Simulation summary

interstitial Si near the interface of SiO2 on Si3N4, 6.6 Å into the amorphous Si3N4 from interface 2, bonded to 4 N at charge +4, bonded to 1 H + 2 N + 1 Si at charge -2 | HSE (remark: one site in one model; a metastable level; the glass itself may hold the carrier; its rebonding leaves an atom further out short of a bond; the defect moves or rebonds away from this site; not converged with the cell's size; this method missed its lab check; includes rebonding) | vertical charge transition level above the VBM of amorphous Si3N4 (charge +3 → +2): 2.27 eV | lattice relaxation energy following the vertical +3 → +2 transition: 1.69 eV | configuration coordinate displacement ΔQ for the +3/+2 transition: 13.2 amu^½ Å